Formula & Symmetry & Theory & Bulk modulus [GPa] & measured \\
\hline
Zn9C8H12Cl18 & C2 & r2SCAN meta-GGA & 13 & - \\
As2S3 & Pmn2_1 & r2SCAN+rVV10 & 18 & As2S3 (amorphous): bulk modulus 13 GPa \\
NiCuGa3 & P3m1 & r2SCAN meta-GGA & 125 & - \\
Sc2TiO5 & Cmcm & r2SCAN+rVV10 & 179 & - \\